Formula  Symmetry  System  Method  Remark  Result  measured
ScTi2Fe3  #123  -  SevenNet-l3i5 (machine-learned potential)  without LO-TO splitting  highest phonon wavenumber at q = 0 (without LO–TO splitting) 279 cm-1  -
CoFeBi2O8  #65  +1.5% biaxial strain in the (100) plane  DFT-PBEsol  -  V/N 11.9 Å3/atom  -
Sn2H2Cl4  #14  at 0.5 GPa  r2SCAN+rVV10  -  V/N 23.5 Å3/atom  -
ordered ZnSiP1.5As0.5  #5  -  M05  -  theoretical Eg^dir 2.917 eV  -
Zr2Sn3S2Se8  #156  -  optB88-vdW  -  theoretical Eg^dir 0.933 eV  -
Cd2GeO4  #139  -  DD-RSH-CAM  -  theoretical band gap 3.03 eV  Cd2GeO4 (amorphous): optical gap = 3.4 eV
Cs2BiSbO4  #5  -  RS-DDH  -  theoretical band gap 4.24 eV  -
Y2SnC  #194  -3.6% uniaxial strain along [11-20]  r2SCAN+rVV10  -  density of states within about 0.2 eV of the Fermi energy 0.343 states/eV per atom  -
FePd2Ni  P2/m  -  r2SCAN+SOC  -  density of states within about 0.2 eV of the Fermi energy 0.735 states/eV per atom; largest local magnetic moment (spin contribution) 3.274 μB; maximum absolute m_orb over all atomic sites 0.053 μB  -
CuPd4In  #65  -  PET-OMat-S (machine-learned potential)  -  VRH shear modulus G 47.13 GPa; isotropic Young's modulus in the Voigt–Reuss–Hill (VRH) scheme 127.5 GPa; Poisson's ratio (Voigt–Reuss–Hill average) 0.353; longitudinal wave speed cL in a polycrystal 4.392 km s⁻¹; polycrystalline shear wave velocity 2.093 km s⁻¹; Debye temperature from elastic constants 280.9 K  -
W3GeSi5  #107  -  DFT-r2SCAN  -  V/N 13.7 Å3/atom  -
AcAuTeO6  P312  -  DFT-PBEsol  doubtful: a missing or small moment may come from starting with too little spin, or none  density of states within about 0.2 eV of the Fermi energy 0.872 states/eV per atom  -
LaV2O6  #12  -  DFT-r2SCAN  -  largest local magnetic moment (spin contribution) 0.549 μB  -
K3In2Br5  I4/mmm  -  PET-OMat-S (machine-learned potential)  -  elastic stiffness coefficient c44 4.43 GPa; Poisson's ratio (Voigt–Reuss–Hill average) 0.299; longitudinal wave speed cL in a polycrystal 2.719 km s⁻¹; polycrystalline shear wave velocity 1.457 km s⁻¹; Debye temperature from elastic constants 144.6 K  -
NaAlSe2  #122  +1.6% uniaxial strain along [110], other dimensions held  DFT (LDA)  -  theoretical Eg^dir 2.349 eV  -
LaCoH5  Immm  at 2 GPa  PBEsol+DMFT  -  theoretical band gap 0.00 eV  -
AuSnBi  #166  -  rVV10  -  density of states within about 0.2 eV of the Fermi energy 0.456 states/eV per atom; VRH shear modulus G 6.04 GPa; isotropic Young's modulus in the Voigt–Reuss–Hill (VRH) scheme 17.26 GPa; energy relative to the I4mm phase 22.33 meV/atom; Poisson's ratio (Voigt–Reuss–Hill average) 0.429; longitudinal wave speed cL in a polycrystal 2.234 km s⁻¹  -
B8 BaO  -  at 8 GPa  TASK  -  me* 0.48 mₑ  BaO (phase not stated) at ambient pressure: electron mass = 0.59 m_e (600 K, Hall mobility)
MnP-type MoAs  -  -  rev-vdW-DF2  -  V/N 16.3 Å3/atom  -
Hg5Mg2S7  #166  -  DFT-r2SCAN  -  formation energy from the elements -0.48 eV per atom  -
Pb7STe6  C2/m  -0.5% biaxial strain in the (001) plane  SevenNet-0 (machine-learned potential)  -  V/N 33.9 Å3/atom  -
Cr4CP3  #5  -  DFT-PBEsol  -  theoretical band gap 0.00 eV  -
BaPO3  Fm-3m  -  DFT-HSE06  -  D_calc 6.121 g cm⁻³; mean nearest-neighbour (NN) spacing 2.000 Å; unit-cell edge length a 7.772 Å; P-site bond length averaged over the 6 nearest neighbours 1.943 Å  -
VMo3B4  P-1  -  DFT (LDA)  -  density of states within about 0.4 eV of the Fermi energy 0.519 states/eV per atom  -